With HSE06 hybrid DFT, we obtain for orthorhombic ZnMgSSe (Pmm2) (-1% biaxial strain in the (001) plane) a cell volume per atom of 22.7 Å3/atom.